Simulation summary

Sc2NS [R-3m] was studied in r2SCAN, where its density of electronic states g(E) within roughly 0.2 eV on either side of the Fermi level equals 0.347 states/eV per atom, its Fermi-surface average of v_F equals 5.136 10⁵ m/s, its Drude plasma energy ħω_p averaged over directions equals 4.341 eV, its in-plane Drude plasma frequency equals 4.751 eV, its unscreened plasma frequency along c equals 3.374 eV and its ρ × λ (directional average) equals 14.45 10⁻¹⁶ Ω m².
orthorhombic Al₂CuZr [Cmcm, No. 63] was studied in HSE06, where its density of electronic states g(E) within roughly 0.2 eV on either side of the Fermi level equals 0.493 states/eV per atom.
Within PBEsol, Ca2AgIn [Fm-3m] is found to have a density of electronic states g(E) within roughly 0.2 eV on either side of the Fermi level of 0.644 states/eV per atom, a Fermi-surface average of v_F of 6.606 10⁵ m/s, a Voigt–Reuss–Hill shear modulus of 19.11 GPa, an E_VRH of 49.62 GPa, an elastic stiffness constant C11 of 51.63 GPa and an elastic stiffness constant C12 of 35.64 GPa.
Within LAK, cubic AlAgLaSr [F4̄3m, No. 216] (with the lattice vectors of SrLaAgSn) is found to have a density of electronic states g(E) within roughly 0.2 eV on either side of the Fermi level of 0.727 states/eV per atom and a Fermi-surface average of v_F of 3.850 10⁵ m/s.
Within PBEsol, Si5C [I-4m2] is found to have a density of electronic states g(E) within roughly 0.2 eV on either side of the Fermi level of 0.065 states/eV per atom.
Within HSE06, orthorhombic NiPtCoMn [Pmmm, No. 47] ((001) biaxial strain, ε = -0.75%) is found to have a density of electronic states g(E) within roughly 0.2 eV on either side of the Fermi level of 0.255 states/eV per atom, a spin polarization near the Fermi level of -37.99 %, a largest local spin magnetic moment μ_spin of 4.217 μ_B, an elastic strain energy of 0.876 meV per atom and a direction-averaged in-plane stress σ_ip (positive for tension) of -1.181 GPa.
Within WC, rhombohedral RhNiF₆ [R3̄, No. 148] is found to have a density of electronic states g(E) within roughly 0.2 eV on either side of the Fermi level of 0.795 states/eV per atom, a spin polarization near the Fermi level of -48.95 % and a largest local spin magnetic moment μ_spin of 1.690 μ_B.
Within r2SCAN+SOC, orthorhombic ordered Mo₀.₃₇₅W₀.₆₂₅ [Pmm2, No. 25] (with the lattice vectors of Nb₃W₅) is found to have a density of electronic states g(E) within roughly 0.2 eV on either side of the Fermi level of 0.386 states/eV per atom.